First-principles data

formula, system, theory, remark, adsorption free energy in the harmonic approximation at 200 °C and 10 Pa [eV], adsorption free energy in the harmonic approximation at 300 °C and 10 Pa [eV], adsorption free energy in the harmonic approximation at 400 °C and 10 Pa [eV]
AlCl adsorbed on Al/Cu-terminated η2-CuAl(001) (axes b < c < a), -, r2SCAN+rVV10//rev-vdW-DF2, the same calculation in rev-vdW-DF2 missed its lab check on binding energies, -0.95, -0.71, -0.47
surface-bound Al(C2H5)2Cl on aluminum-terminated Ni2Al3(10-11), -, r2SCAN+rVV10//rev-vdW-DF2, the same calculation in rev-vdW-DF2 missed its lab check on binding energies, -0.61, -0.34, -0.08
Al(acac)I2 adsorbed on Al-terminated NiAl(100), acac: acetylacetonate, rev-vdW-DF2, this method missed its lab check on binding energies, -2.24, -1.93, -1.62
O2 adsorbed on Ir(100), -, rev-vdW-DF2, this method missed its lab check on binding energies, -0.77, -0.52, -0.27